Computed values

C diffusion along the Σ7 (321)[-111] symmetric tilt grain boundary in bcc Mo was studied in GGA-PBEsol (remark: the same calculation in r2SCAN missed its lab check), where its migration barrier of the interstitial C (along [-111]) equals 0.59 eV and its migration barrier of the interstitial C (along [1-45]) equals 2.86 eV.